When Br-covered InP(110) at a coverage of 10.9 Br atoms/nm², starting from the clean surface (1.47 nm² supercell) is calculated with r2SCAN+rVV10 (remark: a rebuilt layer, which a real surface needn't reach), the mean Bader charge (added Br bonded to 1 In) is -0.51 e and the mean Br-In bond length (added Br bonded to 1 In) is 2.490 Å. When bare Ag(111) following sulfur adsorption, 10.4 × 10¹⁴ cm⁻² S added (0.86 nm² supercell) is calculated with r2SCAN+rVV10 (remark: a rebuilt layer, which a real surface needn't reach), the mean Bader charge (added S bonded to 6 Ag, with at least one of those over 0.6 Å above it) is -0.70 e and the mean S-Ag bond length (added S bonded to 6 Ag, with at least one of those over 0.6 Å above it) is 2.644 Å. When initially bare Nb(110), after adsorbing 13.0 O per nm² (0.92 nm² cell) is calculated with r2SCAN+rVV10, the mean Bader charge (added O bonded to 3 Nb) is -1.21 e and the mean O-Nb bond length (added O bonded to 3 Nb) is 2.046 Å. We ran r2SCAN+rVV10 on Ge(100)-(2×1), with one Cl on each dimer atom, after adsorbing 6.3 O per nm² (1.28 nm² cell) (remark: a rebuilt layer, which a real surface needn't reach) and found that its mean Bader charge (added O bonded to 2 Ge, with at least one of those over 0.6 Å above it) is -1.28 e and its mean O-Ge bond length (added O bonded to 2 Ge, with at least one of those over 0.6 Å above it) is 1.780 Å.